hexagonal CoAg (P6_3/mmc, hexagonal) | PET-OMat-S (machine-learned potential) | volume 14.5 Å³ per atom